Computed values

At the r²SCAN on r²SCAN+rVV10 geometries level, one triplet O2 molecule in amorphous SiO2 (low density) (at one cell's bottleneck, centred 3.41 Å from the nearest atom of the undisturbed glass, closest contact O to O 3.04 Å) (remark: not checked against measurements; the glass is a bond-switching model; the search can miss sites where the gas takes an electron or reacts; the top is approximate, as no saddle converged) shows a barrier to permeation (highest point of the easiest path through the glass, relative to the free gas) of -0.05 eV and a barrier to diffusion (highest point of the easiest path through the glass, relative to the lowest site) of 0.06 eV.
At the r²SCAN+rVV10 level, one CH4 molecule in amorphous carbon-doped silicon oxide (SiCOH) with a methyl/Si molar ratio of two thirds (represented by Si27C18O45H54) (remark: not checked against measurements; the glass is a bond-switching model; in some cells the gas only turns or shifts at the saddle, or one of the path's saddles is unconfirmed, so the barrier may be too low, or a lower path may be missing, or the top is approximate, as no saddle converged, or what the saddle joins is unconfirmed, or the barrier is only a lower bound for its path) shows a barrier to permeation (highest point of the easiest path through the glass, relative to the free gas, median over 5 cells) of 0.13 eV, a barrier to permeation with zero-point energy (highest point of the easiest path through the glass, relative to the free gas, median over 5 cells) of 0.20 eV, a barrier to diffusion (highest point of the easiest path through the glass, relative to the lowest site, median over 5 cells) of 0.40 eV and a barrier to diffusion with zero-point energy (highest point of the easiest path through the glass, relative to the lowest site, median over 5 cells) of 0.42 eV.